Q: What does HSE06+D3 give for silicon(IV) fluoride (SiF₄) [#15] (-1% biaxial strain in the (001) plane)?
A: The d_max from F to its first coordination shell is 1.564 Å and the out-of-plane strain ε⊥ for the (001) orientation is 0.579 %.